{"formula": "alpha-Si₃N₄", "case": "point defect In(Si), on the 6c site with 4 N neighbours at a mean 1.74 Å", "xc": "DD-RSH-CAM", "remark": "the carriers may be the host's own; a charge may not be stable; this method missed its lab check", "highest stable charge [e]": 1, "lowest stable charge [e]": -3}
{"formula": "gas-phase reaction TeHEt → Te + C2H6", "xc": "CCSD(T)//PBE0-D3(BJ)", "remark": "not checked against measurements; the products need a change of spin", "activation enthalpy at 298 K (one step) [kJ/mol]": 161.0}
{"formula": "Al3Sc", "sg": "Pm-3m", "case": "Rh on Al's site", "xc": "RPBE on r2SCAN geometries", "remark": "not checked against measurements", "solution energy (against bulk Rh and bulk Al) [eV]": -1.30}
{"formula": "AlN(0001), with NH2 on three in four of the top Al atoms and NH3 on the rest, carrying the product of N-H* + MoO2Cl2 → N-MoO2Cl* + HCl", "case": "reaction MoO2Cl* + H2 → MoHOCl(OH)*, 1.00 nm² cell, gas at 10 Pa", "xc": "transition-state theory on r2SCAN+rVV10", "remark": "not checked against measurements; the polar slab has an unscreened field; the precursor's own reaction is doubtful; the product can fall back, so it assumes a further step that takes 1 s; the reference surface relaxed to a lower form; with estimated vibrations", "log10 of the net rate per site in s⁻¹, ignoring competing reactions (150 °C)": -22.2, "log10 of the net rate per site in s⁻¹, ignoring competing reactions (250 °C)": -20.3, "log10 of the net rate per site in s⁻¹, ignoring competing reactions (350 °C)": -19.0, "log10 of the net rate per site in s⁻¹, ignoring competing reactions (450 °C)": -18.2}